{"formula": "cubic CuSe2", "case": "r²SCAN geometry", "xc": "r2SCAN+SOC + Boltzmann transport with a constant mean free path", "remark": "the same calculation in r2SCAN missed its lab check", "295 K ordinary Hall coeff. (low field, − for electrons, + for holes) [×10⁻¹⁰ m³/C]": 2.06}
{"formula": "H-terminated Si(110) (apart from the reaction site)", "case": "band of the symmetric As-H stretch of AsH2 bonded to Si (mixed with the Si-H stretch of SiH bonded to three Si; one mode per cell) at the reacting site after the step AsH3(g) → AsH2* + H* (at two bonded surface atoms (bare Si and bare Si)), computational cell 1.3 nm² in area", "xc": "r2SCAN+rVV10", "remark": "the product may have lower forms", "⟨d⟩ of the stretching bonds [Å]": 1.520, "Cartesian interatomic force constant along the bond [eV/Å²]": 16.7, "relative weight of the specified vibration in the band [%]": 55}